Computed values

- P on S's site beside a vacancy of S across the layer in free-standing monolayer 2H-MoS2: rev-vdW-DF2 (remark: a lower bound, as the guest's own compounds aren't counted; not checked against measurements) zero-charge formation energy under molybdenum-rich conditions, with phosphorus from black phosphorus 2.03 eV, zero-charge formation energy under sulfur-rich conditions, with phosphorus from black phosphorus 4.70 eV
- H-adatom-decorated Mn_W in isolated 1L 2H-WSe2: HSE06 (remark: the same atoms are lower as another defect; a hybrid suits the metal reservoir poorly; a lower bound, as the guest's own compounds aren't counted; not checked against measurements) formation energy when neutral (W-rich, with Mn from α-Mn and H from H2 gas) 2.39 eV, formation energy when neutral (Se-rich, with Mn from α-Mn and H from H2 gas) 0.44 eV